First-principles data

We ran HSE06 hybrid DFT on the As-B pair (As_N–B_Ga) in wurtzite gallium(III) nitride (P63mc) (charge +1, spin 1/2, about Cs symmetry, nucleus: Ga with 4 N at 1.95 to 2.10 Å, 3.12 Å from the atom with the most spin) (remark: the isotropic part lacks core polarization) and found that its ⁶⁹Ga principal hyperfine coupling constant (smallest in magnitude) is -16.9 MHz, its gallium-69 hyperfine parameter along the principal axis of second-strongest coupling is -21.4 MHz and its ⁶⁹Ga A-tensor eigenvalue of largest magnitude is -22.0 MHz.